Calculated properties

With LAK + Landauer transport, we obtain for the Σ13 (510)[001] symmetric tilt grain boundary in CsCl-type IrAl (remark: the same calculation in r2SCAN missed its lab check on pure metals' clean boundaries; the boundary changed form in its last relaxation) a specific resistance of 8.60 fΩ m², a mean probability of electron backscattering at the interface of 71.2 % and a G/A (Landauer) of 0.08284 ×10¹⁵ S/m².
Calculations on the hcp Ru(0001) / 4 atomic planes of CsCl-type NiAl(110) / hcp Ru(0001) junction (ordered bottom → top, 13:7:13 lateral supercell, strained ≤1.5%, close-packed directions in parallel) with LAK + Landauer transport (remark: the same calculation in r2SCAN missed its lab check on sharp joins of pure metals; an idealized interface) yield a specific resistance of 2.22 fΩ m², a mean probability of electron backscattering at the interface of 79.0 % and a G/A (Landauer) of 0.3563 ×10¹⁵ S/m².
Calculations on the (111)_fcc/(0001)_hcp interphase boundary between Ag and Ru (stack given from the bottom upwards, 12:13 matched surface cells, coherency strain up to 1.6%, azimuthal misorientation 16° between successive crystals' close-packed rows) with r²SCAN + Landauer transport (remark: this method missed its lab check; an idealized interface) yield a specific resistance of 1.92 fΩ m², an average probability that an electron coming from the lower Ag is reflected of 58.5 %, a R̄ (incident from top Ru) of 78.5 % and a G/A (Landauer) of 0.3573 ×10¹⁵ S/m².
Calculations on the Σ59 (7-13)[11-2] symmetric tilt grain boundary in fluorite CoSi2 with PBEsol + Landauer transport (remark: the same calculation in r2SCAN missed its lab check on pure metals' clean boundaries; a lower structure may exist) yield a specific resistance of 1.96 fΩ m², a mean probability of electron backscattering at the interface of 61.3 % and a G/A (Landauer) of 0.3130 ×10¹⁵ S/m².
Calculations on the hcp Ru(0001) / Hf-terminated CuAl2-type Hf2Si(110) junction (stack given from the bottom upwards, 4:1 matched surface cells, coherency strain up to 2.3%, azimuthal misorientation 27° between successive crystals' close-packed rows) with r²SCAN + Landauer transport (remark: this method missed its lab check on sharp joins of pure metals; an idealized interface; it has moments that may be an artifact) yield a specific resistance of 5.36 fΩ m², an average probability that an electron coming from the lower Ru is reflected of 92.1 %, a mean electron reflection probability for incidence from the upper Hf$_{2}$Si of 52.3 % and a G/A (Landauer) of 0.1348 ×10¹⁵ S/m².
Calculations on the 103° asymmetrical (2 -1 2)/(1 3 -4) grain boundary of RhSi (MnP structure) with PBEsol + Landauer transport (remark: the same calculation in r2SCAN missed its lab check on pure metals' clean boundaries; may not be converged) yield a specific resistance of 5.32 fΩ m², a R̄ (incident from (2 -1 2) grain) of 57.9 %, a R̄ (incident from (1 3 -4) grain) of 67.9 % and a G/A (Landauer) of 0.1182 ×10¹⁵ S/m².
Calculations on the Σ5 (001) twist grain boundary in fcc Al with LAK + Landauer transport (remark: the same calculation in r2SCAN missed its lab check) yield a specific resistance of 0.303 fΩ m², a mean probability of electron backscattering at the interface of 30.3 % and a G/A (Landauer) of 1.002 ×10¹⁵ S/m².
Calculations on bcc-W(001)/O/bcc-W(001) with an interfacial O areal density of 14.9 nm⁻² (stack given from the bottom upwards, close-packed rows aligned) with PBEsol + Landauer transport (remark: the same calculation in r2SCAN missed its lab check on sharp joins of pure metals; an idealized interface) yield a specific resistance of 3.50 fΩ m², a mean probability of electron backscattering at the interface of 77.0 % and a G/A (Landauer) of 0.2201 ×10¹⁵ S/m².
Calculations on the fcc Ir(111) / 7 atomic planes of Ta-terminated WC-type TaN(0001) / fcc Ir(111) junction (bottom-to-top order, 16:13:16 commensurate interface supercell (surface cells per layer), max. strain 1.8%, layer-to-layer twist of close-packed rows 14°, then 14°, top electrode twinned with respect to the bottom one) with r²SCAN + Landauer transport (remark: this method missed its lab check on sharp joins of pure metals; an idealized interface; tunneling, so only an order of magnitude) yield a specific resistance of 52.6 fΩ m², a mean probability of electron backscattering at the interface of 99.0 % and a G/A (Landauer) of 0.01884 ×10¹⁵ S/m².
With LDA + Landauer transport, we obtain for the B20-CoSi(001)/O (15.6 nm⁻²)/B20-CoSi(001) structure (stack given from the bottom upwards, close-packed rows aligned) (remark: the same calculation in r2SCAN missed its lab check on sharp joins of pure metals; an idealized interface; sensitive to the cell, as the crystal has few channels; may not be converged; its magnetic state is unsure; a lower structure may exist) a specific resistance of 100 fΩ m², a mean probability of electron backscattering at the interface of 88.7 % and a G/A (Landauer) of 0.008845 ×10¹⁵ S/m².
Calculations on the bcc Mo(110) metal-to-metal contact with an interfacial layer of melt-quenched W$_{2}$N, ca. 10 Å thick (lowest-energy of 3 small samples, layers listed bottom to top, close-packed rows parallel) with PBEsol + Landauer transport (remark: the same calculation in r2SCAN missed its lab check on sharp joins of pure metals; a learned potential made the glass; the film has reacted with the leads) yield a specific resistance of 2.97 fΩ m², a mean probability of electron backscattering at the interface of 78.1 % and a G/A (Landauer) of 0.2626 ×10¹⁵ S/m².
With LAK + Landauer transport, we obtain for the TaN(111)/Al(111) contact (Ta-terminated rock-salt TaN, fcc Al) (stack given from the bottom upwards, 13:16 matched surface cells, coherency strain up to 0.4%, azimuthal misorientation 14° between successive crystals' close-packed rows) (remark: the same calculation in r2SCAN missed its lab check on sharp joins of pure metals; an idealized interface; may not be converged) a specific resistance of 1.47 fΩ m², an average electron reflection probability R from the lower TaN side of 71.9 %, a R̄ (incident from top Al) of 66.2 % and a G/A (Landauer) of 0.4695 ×10¹⁵ S/m².
Calculations on the [1-210] symmetric tilt grain boundary with boundary plane (10-11) in hcp Ti with r²SCAN + Landauer transport (remark: this method missed its lab check) yield a specific resistance of 1.92 fΩ m², a mean probability of electron backscattering at the interface of 54.2 % and a G/A (Landauer) of 0.2830 ×10¹⁵ S/m².
Calculations on the hcp Ru(0001) / 15 atomic planes of N-terminated rock-salt TiN(111) / hcp Ru(0001) junction (bottom/middle/top, surface cell ratio 9:7:9, ε$_{max}$ = 1.6%, in-plane rotation of close-packed rows between adjacent crystals 19° (lower interface), 19° (upper interface)) with LAK + Landauer transport (remark: the same calculation in r2SCAN missed its lab check on sharp joins of pure metals; an idealized interface) yield a specific resistance of 2.32 fΩ m², a mean probability of electron backscattering at the interface of 80.0 % and a G/A (Landauer) of 0.3443 ×10¹⁵ S/m².
Calculations on the bcc Mo(110) / 2 atomic planes of hcp Ru(0001) / bcc Mo(110) junction (listed from the bottom up, matched at 14:15:14 surface cells, strained by up to 1.8%, each crystal's close-packed rows turned from the last one's by 11° then 11°) with PBEsol + Landauer transport (remark: the same calculation in r2SCAN missed its lab check on sharp joins of pure metals; an idealized interface; a layer is distorted or partly rebuilt) yield a specific resistance of 1.08 fΩ m², a mean probability of electron backscattering at the interface of 56.8 % and a G/A (Landauer) of 0.5235 ×10¹⁵ S/m².
Calculations on the fcc Rh(111)/hcp Ti(0001) (4 atomic layers)/fcc Rh(111) stack (written from the bottom layer up, lattice-matched with 16:13:16 surface cells, strains up to 1%, close-packed rows misoriented by 14° at the lower interface and 14° at the upper, upper lead in the same crystal orientation as the lower) with LAK + Landauer transport (remark: the same calculation in r2SCAN missed its lab check on sharp joins of pure metals; an idealized interface) yield a specific resistance of 2.81 fΩ m², a mean probability of electron backscattering at the interface of 86.2 % and a G/A (Landauer) of 0.3074 ×10¹⁵ S/m².
Calculations on the asymmetric 61.9° grain boundary (1 -5 5)/(-7 -1 1) (Σ17) in CsCl-type RuAl with r²SCAN + Landauer transport (remark: this method missed its lab check on pure metals' clean boundaries; a lower structure may exist; may not be converged) yield a specific resistance of 2.15 fΩ m², a R̄ (incident from (1 -5 5) grain) of 74.8 %, a R̄ (incident from (-7 -1 1) grain) of 73.1 % and a G/A (Landauer) of 0.3444 ×10¹⁵ S/m².
Calculations on the bcc W(110) / FeB-type TiSi(010) junction (stack given from the bottom upwards, 9:2 matched surface cells, coherency strain up to 2.5%, azimuthal misorientation 4° between successive crystals' close-packed rows) with LAK + Landauer transport (remark: the same calculation in r2SCAN missed its lab check on sharp joins of pure metals; an idealized interface) yield a specific resistance of 5.90 fΩ m², an average probability that an electron coming from the lower W is reflected of 83.3 %, a mean electron reflection probability for incidence from the upper TiSi of 54.5 % and a G/A (Landauer) of 0.1167 ×10¹⁵ S/m².
Calculations on the Σ57 (445)[1-10] symmetric tilt grain boundary in CsCl-type RhAl with LAK + Landauer transport (remark: the same calculation in r2SCAN missed its lab check on pure metals' clean boundaries; a lower structure may exist; may not be converged) yield a specific resistance of 3.22 fΩ m², a mean probability of electron backscattering at the interface of 56.7 % and a G/A (Landauer) of 0.1759 ×10¹⁵ S/m².
With r²SCAN + Landauer transport, we obtain for the antiphase boundary on (0 1 1) with displacement vector 1/2[1 0 0] in fluorite NiSi2 (remark: this method missed its lab check on pure metals' clean boundaries) a specific resistance of 0.855 fΩ m², a mean probability of electron backscattering at the interface of 31.6 % and a G/A (Landauer) of 0.3693 ×10¹⁵ S/m².
Calculations on the fcc Cu(111) / about 10 Å of melt-quenched TaN / fcc Cu(111) junction (the lowest in energy of 3 small samples, listed from the bottom up, close-packed rows parallel, the two leads aligned) with r²SCAN + Landauer transport (remark: this method missed its lab check on sharp joins of pure metals; a learned potential made the glass) yield a specific resistance of 3.24 fΩ m², a mean probability of electron backscattering at the interface of 78.3 % and a G/A (Landauer) of 0.2418 ×10¹⁵ S/m².
With PBEsol + spin-orbit coupling + Landauer transport, we obtain for the bcc W(110) metal-to-metal contact with an interfacial layer of melt-quenched W$_{5}$Si$_{3}$, ca. 10 Å thick (lowest-energy of 3 small samples, layers listed bottom to top, close-packed rows parallel) (remark: the same calculation in r2SCAN missed its lab check on sharp joins of pure metals; a learned potential made the glass; the film has at least partly crystallized) a specific resistance of 3.45 fΩ m², a mean probability of electron backscattering at the interface of 71.9 % and a G/A (Landauer) of 0.2087 ×10¹⁵ S/m².
With r²SCAN + Landauer transport, we obtain for the fcc Ag Σ13(320)/[001] STGB (remark: this method missed its lab check) a specific resistance of 0.117 fΩ m², a mean probability of electron backscattering at the interface of 9.54 % and a G/A (Landauer) of 0.8138 ×10¹⁵ S/m².
Calculations on the bcc-Mo(110)/C/fcc-Cu(111) heterostructure with carbon at an areal density of 7.8 atoms/nm² (stack given from the bottom upwards, 11:14 matched surface cells, coherency strain up to 1.7%, azimuthal misorientation 4° between successive crystals' close-packed rows) with PBEsol + Landauer transport (remark: the same calculation in r2SCAN missed its lab check on sharp joins of pure metals; an idealized interface; a lower structure may exist) yield a specific resistance of 1.16 fΩ m², an average probability that an electron coming from the lower Mo is reflected of 58.7 %, a R̄ (incident from top Cu) of 55.7 % and a G/A (Landauer) of 0.4936 ×10¹⁵ S/m².